We ran PBEsol on RhRb2F6 in No. 164 and found that its net spin moment is 0.1 Bohr magnetons per atom.
We ran HSE06 on the (010) Rh3MnSc2 surface in No. 65 (6.6 Å thick film) and found that its net spin moment is 0.8 Bohr magnetons per atom.
When the (100) VBaAs2O8 surface in No. 12 (12.3 Å thick film) is calculated with HSE06, the net spin moment is 0.0 Bohr magnetons per atom.
We ran PBEsol on CoPt8 in I4/mmm and found that its net spin moment is 0.4 Bohr magnetons per atom.
When Al5Cu2NiCoRu in No. 38 is calculated with r2SCAN, the net spin moment is 0.1 Bohr magnetons per atom.
We ran PBEsol on the (110) Co8V surface in No. 139 (15.7 Å thick film) (remark: doubtful) and found that its net spin moment is 1.1 Bohr magnetons per atom.
When Sn2Mn in No. 140 is calculated with TASK, the net spin moment is 1.0 Bohr magnetons per atom.
We ran MS-PBEl on CoMoTi2 in No. 123 and found that its net spin moment is 0.1 Bohr magnetons per atom.
We ran HISS on the (101) Au2Ti surface in No. 139 (15.8 Å thick film) and found that its net spin moment is 0.4 Bohr magnetons per atom.
When a two-dimensional structure of Mn2GeI6 in No. 162 (N = 2 layers) is calculated with rVV10 (remark: not the ground state), the net spin moment is 1.1 Bohr magnetons per atom.
When the (100) Ni5Fe2 surface in No. 12 (10.0 Å thick film) is calculated with PBEsol, the net spin moment is 1.2 Bohr magnetons per atom.
We ran AM05 on the (11-20) Cu2NiPd surface in No. 166 (5.2 Å thick film) and found that its net spin moment is 0.1 Bohr magnetons per atom.
We ran r2SCAN on CrBaS2 in No. 129 and found that its net spin moment is 1.0 Bohr magnetons per atom.
We ran r2SCAN on the (100) surface of VHfTaO6 in P42nm (7.1 Å film) and found that its net spin moment is 0.2 Bohr magnetons per atom.
When Ni4CoMnMg2N2 in No. 139 is calculated with r2SCAN (remark: not the ground state), the net spin moment is 0.5 Bohr magnetons per atom.
When the (110) surface of Ti4CrPd3 in P4/mmm (4.1 Å film) is calculated with r2SCAN, the net spin moment is 0.6 Bohr magnetons per atom.
When CsCl-type CdTm is calculated with LDA, the net spin moment is 0.7 Bohr magnetons per atom.
We ran rVV10 on L12 NiFe3 and found that its net spin moment is 1.5 Bohr magnetons per atom.
We ran PBEsol on the (100) surface of FePd8 in I4/mmm (8.2 Å film) and found that its net spin moment is 0.7 Bohr magnetons per atom.
We ran PBEsol on Co5Si in P4/mmm and found that its net spin moment is 1.0 Bohr magnetons per atom.
When the (10-10) GaMnTiC surface in No. 186 (5.1 Å thick film) is calculated with PBEsol, the net spin moment is 0.4 Bohr magnetons per atom.
When the (110) surface of RhCo2Ni2Al5 in P4/mmm (8.1 Å film) is calculated with mBEEF, the net spin moment is 0.1 Bohr magnetons per atom.
When the (10-10) CoZrC surface in No. 189 (20.6 Å thick film) is calculated with r2SCAN+rVV10, the net spin moment is 0.4 Bohr magnetons per atom.
When the (001) FeLaF6 surface in No. 225 (8.5 Å thick film) is calculated with PBEsol, the net spin moment is 0.6 Bohr magnetons per atom.